{"compound": "a-Zn0.69W0.19Ge0.12O1.5", "method": "r2SCAN+rVV10", "remark": "a learned potential made the glass", "mass density [g cm⁻³]": 5.82}
{"compound": "Fe0.46B0.31Co0.13Ti0.1 metallic glass", "method": "r2SCAN", "remark": "a learned potential made the glass", "mass density [g cm⁻³]": 6.86}
{"compound": "a-Se0.63As0.18Sb0.11Sn0.08", "method": "r2SCAN+rVV10", "remark": "a learned potential made the glass", "mass density [g cm⁻³]": 4.80}
{"compound": "a-Ti0.65Ga0.13La0.12Hf0.1O1.88", "method": "r2SCAN+rVV10", "remark": "a learned potential made the glass", "mass density [g cm⁻³]": 5.101, "E-modulus [GPa]": 123.438, "mean cation coordination number": 5.883, "average bond distance [Å]": 2.052, "formation energy [eV per atom]": -3.281}
{"compound": "a-Te0.62As0.25Ge0.07Sb0.06", "method": "r2SCAN+rVV10", "remark": "a learned potential made the glass", "mass density [g cm⁻³]": 5.47}
{"compound": "amorphous aluminum magnesium oxynitride (Al0.9Mg0.1O0.58N0.58)", "method": "r2SCAN+rVV10", "remark": "a learned potential made the glass", "mass density [g cm⁻³]": 3.02}
{"compound": "Ta0.53Zr0.47 metallic glass", "method": "r2SCAN", "remark": "a learned potential made the glass", "mass density [g cm⁻³]": 11.122, "mean coordination number ⟨r⟩": 12.503, "average bond distance [Å]": 3.098, "formation energy [eV per atom]": 0.179}
{"compound": "a-Nb0.47Ti0.38Si0.15O2.23", "method": "r2SCAN+rVV10", "remark": "a learned potential made the glass", "mass density [g cm⁻³]": 3.859, "E-modulus [GPa]": 82.112, "mean cation coordination number": 5.185, "average bond distance [Å]": 1.889, "formation energy [eV per atom]": -2.999}